We ran r2SCAN+rVV10 on a Cl atom (in Cl3MoO; bonded to Mo, and to Rh of the surface; one of 2 alike) of the adsorbed product of the step MoOCl4 → MoOCl3* + Cl* on clean Rh(111) (θ = 1.01 nm⁻²) (remark: the product may have lower forms) and found that its chlorine–molybdenum bond length is 2.41 Å, its length of the Cl-Rh bond to the substrate is 2.45 Å and its vertical position with respect to the top non-H surface atom prior to adsorption is 2.5 Å.
We ran r2SCAN+rVV10 on a Cl atom (bonded to Mo, and to La of the surface; accepting 2 H bonds from O) of intact adsorbed MoO2Cl2 on La₂O₃(0001) (hexagonal, hydroxylated, 10.0 OH/nm²) (θ = 0.83 nm⁻²) (remark: one of several forms of this termination; the surface is metastable, as it has a lower form; partly dissociated, with a bond stretched by over 18%; a bond of the surface opens) and found that its chlorine–molybdenum bond length is 2.68 Å, its length of the Cl-La bond to the substrate is 3.11 Å, its shortest H-bond length H···A (accepted from O) is 2.18 Å and its vertical position with respect to the top non-H surface atom prior to adsorption is 1.3 Å.